Calculated properties

According to r²SCAN+rVV10, HfCl4 adsorbed on α-cristobalite SiO2(101) with 4.9 Si-H per nm² (1.63 nm² cell) (remark: not checked against measurements) has a molecular adsorption energy, E(surface + molecule) − E(surface) − E(molecule) of -0.38 eV.
At the optB88-vdW//r²SCAN+rVV10 level, (1-ethyl-1,4-cyclohexadiene)(ethylbenzene)ruthenium adsorbed on a full inhibitor layer of butylphosphonic acid (bound by BuPO3H2 → PC4H10O3* + ½ H2; 5.6 per nm²) on bare TiN(100) surface (A = 1.78 nm² per cell) (remark: not checked against measurements; its electronic state is in doubt) shows a molecular adsorption energy, E(surface + molecule) − E(surface) − E(molecule) of -0.70 eV.
According to rev-vdW-DF2//r²SCAN+rVV10, (cyclopentadienyl)tris(dimethylamido)hafnium adsorbed on a full inhibitor layer of methanethiol (bound by MeSH + OH* → CH3S* + H2O; 3.3 per nm²), less one molecule per cell, on amorphous HfO2 with 6.7 OH per nm² (1.19 nm² cell) (remark: not checked against measurements; one patch of a glass that a learned potential made) has a molecular adsorption energy, E(surface + molecule) − E(surface) − E(molecule) of -1.04 eV.
At the optB88-vdW//r²SCAN+rVV10 level, MoF6 adsorbed on a full inhibitor layer of 3-hexyne (bound by hexyne → C6H9* + ½ H2; 3.4 per nm²) on clean W(110) surface (A = 1.48 nm² per cell) (remark: not checked against measurements; the adsorbed precursor is ionized, so this holds only at about one per cell) shows a molecular adsorption energy, E(surface + molecule) − E(surface) − E(molecule) of -1.30 eV.
According to ωB97M-V//r²SCAN+rVV10, HfCl4 adsorbed on a full inhibitor layer of acetic acid (bound by AcOH + OH* → C2H3O2* + H2O; 5.4 per nm²), less one molecule per cell, on a-Al2O3 slab with 7.2 surface OH per nm² (A = 1.11 nm² per cell) (remark: not checked against measurements; includes a rearrangement of the surface; one patch of a glass that a learned potential made; the reference layer relaxed to a lower form; the slab has a lower form) has a molecular adsorption energy, E(surface + molecule) − E(surface) − E(molecule) of -1.91 eV.
At the ωB97M-V//r²SCAN+rVV10 level, bis(ethylcyclopentadienyl)ruthenium adsorbed on a full inhibitor layer of methanesulfonic acid (bound by MeSO3H + NH2* → CH3SO3* + NH3; 3.4 per nm²) on amorphous Si3N4 film surface with NH2 and NH site densities of 4.3 and 4.3 nm⁻², respectively (A = 1.16 nm² per cell) (remark: not checked against measurements; one patch of a glass that a learned potential made; the slab has a lower form) shows a molecular adsorption energy, E(surface + molecule) − E(surface) − E(molecule) of -0.89 eV.
According to optB88-vdW//r²SCAN+rVV10, tricarbonyl(trimethylenemethane)ruthenium adsorbed on a full inhibitor layer of butanal (bound by butanal → C4H7O* + ½ H2; 5.9 per nm²) on clean Mo(110) surface (A = 1.54 nm² per cell) (remark: not checked against measurements) has a molecular adsorption energy, E(surface + molecule) − E(surface) − E(molecule) of -0.58 eV.
At the RPBE//r²SCAN+rVV10 level, pyrrole adsorbed on clean Cu(111) surface (A = 0.88 nm² per cell) (remark: not checked against measurements) shows a molecular adsorption energy, E(surface + molecule) − E(surface) − E(molecule) of 0.37 eV.
At the rev-vdW-DF2//r²SCAN+rVV10 level, tetrakis(ethylmethylamido)hafnium adsorbed on a full inhibitor layer of pyridine (bound by pyridine → pyridine*; 2.5 per nm²) on clean Ru(0001) surface (A = 1.57 nm² per cell) (remark: not checked against measurements; the inhibitors move aside, over an unknown barrier) shows a molecular adsorption energy, E(surface + molecule) − E(surface) − E(molecule) of -0.17 eV.
At the HSE06-D3(BJ)//r²SCAN+rVV10 level, tricarbonyl(trimethylenemethane)ruthenium adsorbed on a full inhibitor layer of trimethoxy(propyl)silane (bound by Si(nPr)(OMe)3 + H* → SiC5H13O2* + CH4O; 2.0 per nm²) on a-TiO2 slab with 4.1 surface OH per nm² (A = 1.46 nm² per cell) (remark: not checked against measurements; one patch of a glass that a learned potential made) shows a molecular adsorption energy, E(surface + molecule) − E(surface) − E(molecule) of -0.70 eV.